{"compound": "ordered Sn0.5Ge0.5O2", "space_group": "I-4m2, #119", "system": "-1.2% uniaxial deformation along [001]", "method": "r²SCAN", "lowest optical phonon at the zone centre (negative if imaginary) [cm⁻¹]": 148.2}
{"compound": "ordered Si0.5Ge0.5", "space_group": "R3m, #160", "system": "+2.4% biaxial strain parallel to (0001)", "method": "GGA-PBE", "lowest optical phonon at the zone centre (negative if imaginary) [cm⁻¹]": 91.95}
{"compound": "MgZnO2", "space_group": "P3m1", "system": "+3.6% biaxial strain in the (0001) plane, other dimensions held", "method": "GGA-PBE", "lowest optical phonon at the zone centre (negative if imaginary) [cm⁻¹]": 135.1, "mean electronic relative permittivity": 3.928, "long-wavelength refractive index (mean over directions)": 1.982}
{"compound": "Mg5CdSe6", "space_group": "P3m1, #156", "method": "GGA-PBEsol", "lowest optical phonon at the zone centre (negative if imaginary) [cm⁻¹]": 25.65, "mean electronic relative permittivity": 5.108, "long-wavelength refractive index (mean over directions)": 2.260}
{"compound": "HfGeSiS6", "space_group": "P2, #3", "method": "MACE-MPA-0 (machine-learned potential)", "lowest optical phonon at the zone centre (negative if imaginary) [cm⁻¹]": -78.09}
{"compound": "Nb2TaTi", "space_group": "Pmmm, #47", "method": "PET-OMAD-S (machine-learned potential)", "lowest optical phonon at the zone centre (negative if imaginary) [cm⁻¹]": 86.78}
{"compound": "Sb2STe2", "space_group": "R3m", "system": "+0.5% biaxial strain in the (0001) plane", "method": "PBE+D3(BJ)", "lowest optical phonon at the zone centre (negative if imaginary) [cm⁻¹]": 51.38}
{"compound": "WO3", "space_group": "Pm-3m", "system": "-1.5% uniaxial strain along [110]", "method": "GGA-PBEsol", "remark": "doubtful", "lowest optical phonon at the zone centre (negative if imaginary) [cm⁻¹]": -301.0}